With HSE06, we obtain for an O vacancy with added F near the interface of monoclinic HfO2(001) on amorphous SiO2 (2.0 Å into the amorphous SiO2 from interface 1) (remark: one site in one model; not checked against measurements) a binding energy (positive if bound) relative to interstitial F 4.7 Å into the amorphous SiO2 (Fermi level at the VBM of monoclinic HfO2) of 3.33 eV and a binding energy (positive if bound) relative to interstitial F 4.7 Å into the amorphous SiO2 (Fermi level at mid-gap of monoclinic HfO2) of 3.33 eV.